Calculated properties

Compound; Symmetry; Functional; Electronic density of states N(EF) with SO coupling [per eV per atom]; Spin-orbit-corrected cohesive energy E_coh [eV atom⁻¹]
IrTi3; Fm-3m; r2SCAN; 0.54; 5.71